First-principles data

[r2SCAN+rVV10 with HSE06 band edges] AgCuAl2Te4 (I-4, #82), V_Te defect, in the growth that favours it most: formation energy with Fermi level in mid gap = 2.14 eV
[r2SCAN with HSE06 band edges] orthorhombic LaRhO3, La_Rh defect, in the growth that favours it most: formation energy with Fermi level in mid gap = 2.16 eV
[r2SCAN with HSE06 band edges] beta-PtO2 (Pnnm, #58), C_O defect, in equilibrium with the phases into which the crystal would decompose (remark: further charges may be stable): formation energy with Fermi level in mid gap = 4.27 eV
[r2SCAN with HSE06 band edges] Ag2SeO3 (P21/c, #14), N_O defect, site 4e at 0.31 0.22 0.81, in equilibrium with the phases into which the crystal would decompose: formation energy with Fermi level in mid gap = 3.48 eV